Simulation summary

optB86b-vdW gives a bilayer of GaSe-type GaInSe2 (Se-Ga-In-Se from the bottom) in AbbA AccA stacking (stacking listed bottom to top, anions in uppercase) (remark: not checked against measurements; sensitive to the choice of valence shells) an energy relative to AbbA BaaB stacking of 76.43 meV per unit cell and an interlayer spacing between the facing atomic planes of 3.798 Å.